Simulation summary

We ran DFT-r2SCAN on the (100) surface of La3ScO (space group Pm-3m) (remark: on the LaSc side of (100), next to La and Sc) and found that its r2SCAN energy of H₂ fragments coadsorbed on neighboring sites is -1.59 eV.